First-principles data

VMoS2Se2 (P-6m2), neutral Mo-on-V antisite, 24-atom cell | MS2 | electronic density of states near the Fermi level (within about 0.4 eV): 0.220 states/eV per atom | spin polarization around the Fermi energy: -27.92 % | net spin magnetization integrated over the cell: 2.72 Bohr magnetons | largest local spin magnetic moment μ_spin: 0.805 Bohr magnetons
niccolite (nickel arsenide), neutral As monovacancy, 32-atom simulation cell | DFT (PBE) | electronic density of states near the Fermi level (within about 0.4 eV): 0.611 states/eV per atom
GeSb2Te4 (R-3m), neutral Sb vacancy, 28-atom cell | DFT (PBE) | electronic density of states near the Fermi level (within about 0.4 eV): 0.501 states/eV per atom
TiNi2In (Fm-3m), Hf substituting for Ti, 25% Hf | DFT-LDA | electronic density of states near the Fermi level (within about 0.4 eV): 0.765 states/eV per atom
Heusler Co2FeSi, Ge-for-Si substitution, x_Ge = 12.5% | DFT (PBE) (remark: doubtful) | electronic density of states near the Fermi level (within about 0.4 eV): 0.649 states/eV per atom | spin polarization around the Fermi energy: -41.07 %
orthorhombic Ta2NbGe6 (C222), Si-for-Ge substitution (next to 5 Ge, 3 Nb and 2 Ta), x_Si = 4.17% | r2SCAN meta-GGA | electronic density of states near the Fermi level (within about 0.4 eV): 0.315 states/eV per atom
Fe6Co5Ni (Cmmm) | r2SCAN meta-GGA | electronic density of states near the Fermi level (within about 0.4 eV): 0.617 states/eV per atom | spin polarization around the Fermi energy: -56.78 % | largest local spin magnetic moment μ_spin: 3.096 Bohr magnetons
orthorhombic TiW2HfSi4 (Pmm2), Ge-for-Si substitution (next to 2 Hf, 6 Si, 1 Ti and 3 W), x_Ge = 6.25% | r2SCAN meta-GGA (remark: doubtful: the cells may differ in a second way, such as a distortion that only some of them made, so their differences needn't come from the stated change) | electronic density of states near the Fermi level (within about 0.4 eV): 0.492 states/eV per atom
hexagonal niobium diboride, neutral Nb monovacancy, 24-atom simulation cell | r2SCAN meta-GGA | electronic density of states near the Fermi level (within about 0.4 eV): 0.241 states/eV per atom
hexagonal TiN (titanium nitride) (P63/mmc) | r2SCAN meta-GGA | electronic density of states near the Fermi level (within about 0.4 eV): 0.368 states/eV per atom
CuAu-type LiBi, Zn-for-Li substitution, x_Zn = 25% | r2SCAN meta-GGA | electronic density of states near the Fermi level (within about 0.4 eV): 0.348 states/eV per atom
orthorhombic Ta2Ag (Cmmm), neutral Ta monovacancy (14-fold site), 36-atom simulation cell | r2SCAN meta-GGA | electronic density of states near the Fermi level (within about 0.4 eV): 0.849 states/eV per atom
hexagonal Nb3AlC2 (P63/mmc), neutral Nb monovacancy (3-fold site), 48-atom simulation cell | PW91 | electronic density of states near the Fermi level (within about 0.4 eV): 0.304 states/eV per atom
rhombohedral HfZrCN (R3m), B-for-N substitution (next to 6 Hf), substitution level 1/8 | DFT (PBEsol) | electronic density of states near the Fermi level (within about 0.4 eV): 0.222 states/eV per atom
AgAl3 (Cmmm), Pd substituting for Ag, 1 in 8 | DFT (PBEsol) | electronic density of states near the Fermi level (within about 0.4 eV): 0.367 states/eV per atom
monoclinic Ti2GeSi3 (P2) | DFT (PBEsol) | electronic density of states near the Fermi level (within about 0.4 eV): 0.358 states/eV per atom